Simulation summary

crystal	symmetry	functional	result
MoNi3	Pmmn	r²SCAN	linear strain along a (%) per 1% increase in volume 0.35; percent change in lattice parameter b per 1% change in volume 0.33; percent expansion of the c axis for 1% volume expansion 0.32
Ni3Sn4	R-3m	r²SCAN	linear strain along a (%) per 1% increase in volume 0.32; percent expansion of the c axis for 1% volume expansion 0.35
h-ScRuSi	-	r²SCAN	linear strain along a (%) per 1% increase in volume 0.28; percent expansion of the c axis for 1% volume expansion 0.45
BaDy2PdO5	P4/mbm	r²SCAN	linear strain along a (%) per 1% increase in volume 0.36; percent expansion of the c axis for 1% volume expansion 0.28